We ran linear response in r2SCAN on Sc3BiSe2 (C2/c, #15) and found that its electron-phonon coupling constant is 0.55. We ran linear response in r2SCAN on Al2La2Ge3 (R-3m, #166) (spin-orbit: if heavy) and found that its electron-phonon coupling constant is 0.20. We ran linear response in r2SCAN on TiSc2N3 (Immm, #71) and found that its electron-phonon coupling constant is 0.40. We ran linear response in r2SCAN on BaNa3Ge3 (P63/m, #176) and found that its electron-phonon coupling constant is 0.54. We ran linear response in r2SCAN on Al5Sr2Li5 (P-6m2, #187) (spin-orbit: if heavy) and found that its electron-phonon coupling constant is 0.26. We ran linear response in r2SCAN on Y4NiS3 (P2/c) and found that its electron-phonon coupling constant is 0.28. We ran linear response in r2SCAN on AlZnSr2 (Amm2, #38) (spin-orbit: if heavy) and found that its electron-phonon coupling constant is 0.35. When RhZr (Cmcm, #63) is calculated with linear response in r2SCAN, the electron-phonon coupling constant is 0.55. We ran linear response in r2SCAN on Ni6CaSi4 (P-6m2, #187) and found that its electron-phonon coupling constant is 0.27. When Bi2ZnZr6 (P-62m, #189) is calculated with linear response in r2SCAN, the electron-phonon coupling constant is 0.21. When In2AgDy (I4/mmm, #139) is calculated with linear response in r2SCAN, the electron-phonon coupling constant is 0.31. We ran linear response in r2SCAN on Pd3Se8 (R-3) and found that its electron-phonon coupling constant is 0.60.